With TASK on r2SCAN geometries, we obtain for Hf-doped In2O3 (Ia-3, 9.5×10²⁰ cm⁻³, 3.12% of In sites substituted) (charge-neutral periodic doping, site bonded to 6 oxygen atoms, cell fixed to the undoped r2SCAN lattice, dopant site symmetry 2, no spin-orbit interaction) (remark: the same calculation in HSE06 missed its lab check; another form is close in energy, and other methods may prefer it) a theoretical Δ(E_C − E_V) on doping for the host-like band edges of 0.049 eV.